First-principles data

When AlSc (No. 221) is calculated with optB86b-vdW on r²SCAN geometries, the formation energy is -0.48 eV/atom.